BiKCs2Br6 (space group I4/m, #87), gap: HSE06, wavelength: 805, thickness: 500; PBE with spin-orbit coupling, by independent particles and with the shift to HSE06's gap, at 805 nm; n(805 nm) with SOC (for ħω < direct E_g): 1.97; optical birefringence at λ = 805 nm (spin-orbit interaction included, provided ħω is below the direct bandgap): 0.009